Si₂Cl₆ on NiSi(111) (Ni/Si termination) precovered by N,N′-diisopropylacetamidinate at 1.3 per nm², 1.54 nm² cell, iPr-amd: N,N'-diisopropylacetamidinate by rev-vdW-DF2 -> max. Cl-Si bond length (adsorbate) 2.06 Å, Si–Si bond length in the adsorbate 2.34 Å
SiCl4 adsorbed on Si-terminated C54-TiSi2(111) precovered with 3.3 (Cp) per nm², lateral cell area: 1.82 nm² by rev-vdW-DF2 -> max. Cl-Si bond length (adsorbate) 2.04 Å